First-principles data

Calculations on a Mo vacancy near the interface of amorphous SiO2 on monolayer MoS2 (3.1 Å into the monolayer MoS2 from interface 1, at a site bonded to 6 S) with HSE06+D3(BJ) (remark: one site in one model; includes a wider rearrangement of the stack; the carrier is trapped on other atoms nearby; a broken-symmetry spin state; this method missed its lab check) yield a thermodynamic charge transition level ε(0/-1) relative to the valence band maximum of monolayer MoS$_2$ of 1.05 eV, a (0/-1) transition level below the conduction band minimum of monolayer MoS$_2$ of 1.07 eV, a trap energy E$_T$ − E$_V$ for the 0/-1 transition, with respect to the a-SiO$_2$ valence band of 3.75 eV, a CTL (0/-1) depth below the a-SiO$_2$ CBM of 3.72 eV, a thermodynamic charge transition level ε(-1/-2) relative to the valence band maximum of monolayer MoS$_2$ of 1.33 eV and a (-1/-2) transition level below the conduction band minimum of monolayer MoS$_2$ of 0.79 eV.
Calculations on a bilayer of PtSSe (S-Pt-Se from the bottom) in AbC CbA stacking (stacking listed bottom to top, anions in uppercase) with r2SCAN+rVV10 (remark: not checked against measurements) yield a relative stacking energy (AbC AcB set to zero) of 100.03 meV per unit cell, an interlayer gap Δz between the interfacial atomic planes of 3.785 Å and a potential step (top vacuum minus bottom vacuum) of 1371.7 mV.
Calculations on $\mathrm{F_{i}}$–$\mathrm{Sb_{Ge}}$ in diamond-cubic Ge (expt. lattice, Q = 0) with r2SCAN yield an average Bader charge of 3 Ge atoms 2.5 Å from the defect center of 0.03 e, an average Bader charge of 3 Ge atoms 3.1 Å from the defect center of 0.16 e, an average Bader charge of 3 Ge atoms 3.7 Å from the defect center of 0.05 e, a Bader charge on a single Ge atom at 3.8 Å from the defect centre of -0.06 e, an average Bader charge of 4 Ge atoms 4.2 Å from the defect center of 0.00 e and an average Bader charge of 3 Ge atoms 5.5 Å from the defect center of -0.03 e.
Calculations on the $\mathrm{Hg_{C}}$ defect in diamond (C) (charge +1, spin 3/2, about Td symmetry, nucleus: C with 4 C at 1.52 to 1.55 Å, 2.27 Å from the atom with the most spin, mean of 12 alike) with HSE06 yield a ¹³C hyperfine tensor eigenvalue with the smallest absolute value of 8.80 MHz, a ¹³C hyperfine tensor eigenvalue with the second-largest absolute value of 8.86 MHz, a ¹³C hyperfine principal value A$_{zz}$ (largest in magnitude) of 14.0 MHz and a part of the ¹³C hyperfine constant a$_{iso}$ due to core-electron spin polarization of -1.51 MHz.
Calculations on the band of the Ga-O stretch of O bonded to Ga and Si (mixed with the Si-O stretch of O bonded to Ga and Si; symmetric Si-C stretch of CH3 bonded to Si; one mode per cell) at the reacting site after the step O-H* + SiMe3(NMe2) → O-SiMe3* + HNMe2 on OH-terminated amorphous InGaZnO$_4$ (6.9 OH nm⁻²) (1.2 nm² supercell) with PBEsol (remark: not checked against measurements; one small patch, and a learned potential made the glass; the product may have lower forms; rough, from few k-points) yield an I$_{IR}$ per cell (in-plane, x + y) of 26 km/mol.
With binary-encounter-Bethe (BEB) theory on G0W0 levels//ωB97X-D3(BJ), we obtain for gaseous PtBr (name: platinum monobromide) (remark: not checked against measurements) a total electron impact ionisation cross-section at 10 eV of 0.246 Å², a total electron impact ionisation cross-section at 12 eV of 1.35 Å², a total electron impact ionisation cross-section at 15 eV of 3.49 Å², a total electron impact ionisation cross-section at 20 eV of 6.31 Å², a total electron impact ionisation cross-section at 30 eV of 9.60 Å² and a total electron impact ionisation cross-section at 50 eV of 11.8 Å².
With r2SCAN+rVV10 on r2SCAN geometries, we obtain for an In atom dissolved interstitially in amorphous Y$_2$O$_3$ (mean over the most stable site of each cell) (remark: not checked against measurements; a learned potential made the glass) a transition level ε(3+/+) measured from the VBM of 2.12 eV and a transition level ε(+/0) measured from the VBM of 3.55 eV.
With PBEsol on HSE06 geometries, we obtain for $\mathrm{v_{Al}}$–$\mathrm{Zr_{Al}}$ in wurtzite AlN (charge +1, spin 3/2, about Cs symmetry, nucleus: Zr with 5 N at 1.96 to 2.93 Å, part of the defect, 4.45 Å from the atom with the most spin) (remark: the ground state is unsure) a quadrupolar coupling constant of ⁹¹Zr of -27.6 MHz and a Voronoi atomic spin population ρ of 0.002 electrons.